Simulation summary

| compound | symmetry | system | method | remark | result |
|---|---|---|---|---|---|
| TaZr₅Hf₂N₈ | P1 | substitutional oxygen impurity at the nitrogen site (site 8 of 8), substituted fraction x = 1/16 | DFT (r2SCAN) | - | lattice constant a 3.143 Å; lattice constant b 6.318 Å; lattice constant c 9.972 Å; mean distance from the doped site to its 6 nearest neighbours 2.317 Å; change in volume per atom -0.013 % |
| (11-20) NiCo₅Rh surface | R3m | film thickness 6.3 Å | DFT (r2SCAN) | - | net magnetic moment 1.60 μB/atom |
| AuPdYMg | - | (110) film, thickness ~12 Å, Zn replacing the outermost Au atoms | DFT-PBEsol | - | theoretical band gap 0.00 eV |
| Al₅Ag₃ | P-4m2 | substitutional zinc impurity at the silver site (next to 4 Ag and 8 Al), substituted fraction x = 1/12 | DFT-PBEsol | doubtful | density of states within about 0.4 eV of the Fermi level 0.367 states/eV per atom |